First-principles data

At the PET-MAD-S 1.6 (machine-learned potential) level, CsKSiF<sub>2</sub>Br<sub>2</sub>Cl<sub>2</sub> in F222, #22 shows a formation energy from the elements of -2.20 eV/atom.
At the GGA-PBEsol level, neutral B<sub>i</sub> in Hf<sub>2</sub>Ta<sub>3</sub>VC<sub>6</sub> in C2/m, #12 (36-atom cell) shows a DOS within ~0.4 eV of E<sub>F</sub> of 0.293 states/eV per atom.
According to r2SCAN0, stannite Cu2ZnSiTe4 in I-42m has a calculated widest gap in the density of states around E<sub>F</sub> of 1.947 eV and a calculated gap between the highest occupied and lowest unoccupied levels of 1.947 eV. Experiment gives Cu2ZnSiTe4 (I-42m) a band gap of 1.47 eV (tetragonal).
At the HSE level, a neutral Sn-on-Ti antisite (next to 4 S and 2 Se) in a sheet of TiSnS3Se (36-atom cell) shows a calculated widest gap in the density of states around E<sub>F</sub> of 1.155 eV and a calculated gap between the highest occupied and lowest unoccupied levels of 1.155 eV.
According to r²SCAN, neutral V<sub>Sn</sub> (next to 1 Ge, 2 Si and 1 Sn) in Sn<sub>5</sub>Ge<sub>4</sub>Si<sub>7</sub> in Pm, #6 (32-atom cell, from the pure elements) has a formation energy of 1.03 eV.
According to HSE, a neutral Sc-on-Al antisite in ScGaAlN3 in Cmc21 (24-atom cell) has a calculated widest gap in the density of states around E<sub>F</sub> of 4.412 eV and a calculated gap between the highest occupied and lowest unoccupied levels of 4.412 eV.
At the r²SCAN level, Pd4Bi3 in I4/mmm shows a K<sub>0</sub> of 109 GPa.
At the PBEsol+DMFT level, neutral P<sub>i</sub> in BaMnPF in P4/nmm, #129 (32-atom cell) shows a largest persistent d-electron local moment in the paramagnet of 2.335 Bohr magnetons and a highest instantaneous on-site magnetic moment of the d electrons of 2.882 Bohr magnetons.
At the LDA level, Ga<sub>3</sub>AlSb<sub>3</sub>As in Amm2, #38 (remark: doubtful: it includes the strain energy of another functional's geometry) shows a Ga<sub>3</sub>AlSb<sub>4</sub>–Ga<sub>3</sub>AlAs<sub>4</sub> mixing energy (Amm2 endmembers as reference) of 38.37 meV per atom.
According to r²SCAN, Ru substituting for Ge in post-perovskite MgGeO3 in Cmcm (1 in 6) (remark: doubtful: differences from other cells or methods may come from unequal k-meshes, smearings or other settings) has a maximum site-projected spin moment of 1.245 Bohr magnetons.
At the GGA-PBEsol level, RuRh<sub>2</sub>Co<sub>2</sub>Al<sub>5</sub> in Cm, #8 (remark: doubtful: it relaxed to a cell whose proportions differ from the given one's by over 8%) shows a DOS within ~0.4 eV of E<sub>F</sub> of 0.247 states/eV per atom.
At the r2SCAN+D3(BJ) level, Sb<sub>Ti</sub> in 1T-titanium(IV) telluride in P-3m1, #164 (1 in 9) shows a lattice parameter along the a axis of 3.858 angstrom, a unit-cell edge length c of 6.491 angstrom, an average nearest-neighbor distance at the 6-coordinate dopant site of 2.930 angstrom and a relative change in mean atomic volume of 3.268 %.
According to r²SCAN, Ge<sub>C</sub> (next to 3 Ta and 3 V) in Ta<sub>3</sub>V<sub>2</sub>C<sub>5</sub> in C2/m, #12 (1 in 15) has a substitution energy of 3.07 eV.
According to GGA-PBEsol, a (001)-oriented surface of Ti<sub>2</sub>Co<sub>7</sub> in Fmmm, #69 (17.4 Å film) has a DOS within ~0.2 eV of E<sub>F</sub> of 1.327 states/eV per atom, a spin polarization ratio near the Fermi energy of -48.44 % and a maximum site-projected spin moment of 1.565 Bohr magnetons.
At the r2SCAN+rVV10 level, Bi<sub>Se</sub> (site 2 of 2) in MoSeTe in Imm2, #44 (1 in 8) (remark: doubtful: the moment doesn't fit the electron count, so bands are partly filled on this k-mesh) shows a cell spin magnetic moment of 0.875 Bohr magnetons and a maximum site-projected spin moment of 0.177 Bohr magnetons.
At the HSE level, neutral V<sub>Ba</sub> (site 1 of 2) in Ba<sub>3</sub>Sc<sub>2</sub>ZrO<sub>9</sub> in P-3m1, #164 (30-atom cell, from the pure elements) (remark: doubtful: it includes the strain energy of another functional's geometry) shows a formation energy of 10.84 eV.
According to r²SCAN, a (100)-oriented surface of potassium manganese trifluoride in P2<sub>1</sub>/m, #11 (8.8 Å film) (remark: not the ground state) has a calculated bandgap energy of 2.16 eV.
At the HSE level, a (001)-oriented surface of Sc<sub>2</sub>GaSn<sub>3</sub> in I4<sub>1</sub>/amd, #141 (22.6 Å film) (remark: doubtful: it includes the strain energy of another functional's geometry) shows a γ<sub>surf</sub> of 0.94 J/m².
At the GGA-PBEsol level, SrW2S6 in C2/m shows a V/N of 23.1 Å^3/atom.
According to GGA-PBEsol, the (100) surface of Bi2CuO4 in I4/mmm (5.9 Å film) has a DOS within ~0.2 eV of E<sub>F</sub> of 0.341 states/eV per atom.
According to r²SCAN, the (100) surface of NbNiGe in Pnma (9.4 Å film) has a DOS within ~0.2 eV of E<sub>F</sub> of 0.881 states/eV per atom.
At the PET-OMAD-S+D3(BJ) (machine-learned potential) level, Al<sub>Sn</sub> (site 3 of 6) in Sn<sub>6</sub>Ge<sub>3</sub>Si<sub>5</sub> in Cm, #8 (1 in 18) shows a substitution energy of 0.22 eV.
At the HSE level, the (001) surface of HfTa5Mo6 in Immm (13.6 Å film) shows a DOS within ~0.2 eV of E<sub>F</sub> of 0.694 states/eV per atom.
According to r2SCAN+rVV10, Mn<sub>Si</sub> in chalcopyrite magnesium silicon arsenide (1 in 8) has a cell spin magnetic moment of 3 Bohr magnetons and a maximum site-projected spin moment of 3.575 Bohr magnetons.
According to HSE, Hg<sub>2</sub>Zn<sub>3</sub>Se<sub>4</sub>Te in Imm2, #44 has a calculated bandgap energy of 0.66 eV.
At the r2SCAN-L level, Sc<sub>3</sub>CoGa<sub>3</sub>Sn<sub>2</sub> in P-62m, #189 shows a calculated bandgap energy of 0.00 eV.
At the LDA level, Ga<sub>Zn</sub> in zinc carbodiimide in I-42d, #122 (1 in 12) (remark: doubtful: it includes the strain energy of another functional's geometry) shows a substitution energy of 1.61 eV.
According to GGA-PBEsol, a (100)-oriented surface of Cd<sub>4</sub>FeOSe<sub>4</sub> in I-4, #82 (13.6 Å film) has a magnetic moment of 0.40 μ_B/atom.
According to PBE0, In<sub>6</sub>P<sub>2</sub>AsSb<sub>3</sub> in Pmm2, #25 has a calculated widest gap in the density of states around E<sub>F</sub> of 0.777 eV and a calculated gap between the highest occupied and lowest unoccupied levels of 0.777 eV.
At the SevenNet-0 (machine-learned potential) level, HfZr<sub>2</sub>Fe in Cmc2<sub>1</sub>, #36 shows a K<sub>0</sub> of 95 GPa.
At the r²SCAN level, tetragonal TbAg2Si2 in I4/mmm, #139 shows a DOS within ~0.2 eV of E<sub>F</sub> of 0.804 states/eV per atom, a spin polarization ratio near the Fermi energy of -75.51 % and a maximum site-projected spin moment of 5.809 Bohr magnetons.
At the TASK level, neutral V<sub>Pd</sub> (site 2 of 5) in Pd<sub>14</sub>AuBi in P4/mmm, #123 (32-atom cell) shows a DOS within ~0.4 eV of E<sub>F</sub> of 1.195 states/eV per atom.